When an O atom (bonded to 1 In, 1 Ga and 2 Zn; 2.93 Å from the defect) at an O vacancy holding one H (charge -1; as H on metal; the missing O was bonded to 1 Ga and 3 Zn; nearest metals Zn at 1.7 Å, Ga at 2.1 Å, Zn at 2.5 Å, Zn at 2.8 Å and In at 2.8 Å) in amorphous multicomponent oxide with In, Ga and Zn cations in a mole ratio of 2:1:2 is calculated with LAK on r²SCAN geometries (remark: such values missed their lab check; a learned potential made the glass; it may ionize in a larger cell; metals trap two of the electrons, and in HSE06 such forms are almost never as stable as charge +1; the sign means little, as η is near 1), the quadrupole coupling C_Q of ¹⁷O is 2.33 MHz.
When ZnO (P63mc) at a doping level of 2.6×10²¹ cm⁻³ (6.25% substitution of Zn by P) (periodic array of neutral dopants, undoped r2SCAN lattice, site symmetry m, no SOC) is calculated with DFT-r2SCAN (remark: not checked against measurements), the theoretical mean energy of the impurity band in the gap (above the valence band edge) is 0.09 eV, the theoretical bottom of the impurity band in the gap (above the valence band edge) is -0.10 eV, the theoretical top of the impurity band in the gap (above the valence band edge) is 0.19 eV, the filling of the impurity band in the gap is 100 %, the share on P of the impurity band in the gap is 25 % and the share on P's neighbors of the impurity band in the gap is 44 %.
When gaseous Ge(OH)4 (name: tetrahydroxygermane) is calculated with binary-encounter-Bethe (BEB) theory on G0W0 levels//ωB97X-D3(BJ) (remark: not checked against measurements), the electron-impact ionization rate coefficient (Maxwellian electrons, kT = 2 eV) is 9.3e-17 m³/s, the electron-impact ionization rate coefficient (Maxwellian electrons, kT = 3 eV) is 1.1e-15 m³/s, the electron-impact ionization rate coefficient (Maxwellian electrons, kT = 5 eV) is 9.3e-15 m³/s and the electron-impact ionization rate coefficient (Maxwellian electrons, kT = 10 eV) is 5.9e-14 m³/s.
We ran DFT-HSE06 on substitutional Al on the Si site adjacent to substitutional Al on the Si site in β-Si₃N₄ (most favourable atomic arrangement for each defect charge) (remark: the pair may not be bound; not checked against measurements) and found that its change in formation energy at a hydrostatic volume change of -1.5% (charge -2, Fermi level at the valence band top) is 232 meV, its change in formation energy at a hydrostatic volume change of +1.5% (charge -2, Fermi level at the valence band top) is -233 meV, its change in formation energy at -2% biaxial strain in the (001) plane (charge -2, Fermi level at the valence band top) is 363 meV, its change in formation energy at +2% biaxial strain in the (001) plane (charge -2, Fermi level at the valence band top) is -410 meV, its change in formation energy at -1% strain under uniaxial stress along [100] in the most favourable orientation (charge -2, Fermi level at the valence band top) is 34 meV and its change in formation energy at +1% strain under uniaxial stress along [100] in the most favourable orientation (charge -2, Fermi level at the valence band top) is -77 meV.